According to TASK, an N vacancy near the interface of Si3N4 on the polar faces of Al0.25Ga0.75N (1.4 Å into the Al0.25Ga0.75N from interface 1, the metal face, (0001), of Al0.25Ga0.75N against Si3N4) (remark: one site in one model; one charge is only metastable; the same calculation in HSE06 missed its lab check) has an Et − Ev (+2/+1), Al0.25Ga0.75N of -0.02 eV.